crystal & functional & remark & standard deviation across sites of the minimum activation energy for a single hop of H from a metal to a hydroxyl, in the -1 charge state [eV] \\
\hline
interstitial H in amorphous InGaZnO4 of low density (4.75 g/cm³) & HSE06 (relaxed in HSE06) & a learned potential made the glass; not checked against measurements; in r2SCAN it would probably ionise first at some sites; a larger cell would probably lower r2SCAN's barrier at some sites & 0.43 \\